DFT results

Q: What does r²SCAN give for tetragonal ScCrO2F2 in I4_1md?
A: The volume is 11 Å³/atom.

Q: What does r²SCAN give for Mo3Sb7 in Im-3m?
A: The volume is 22 Å³/atom.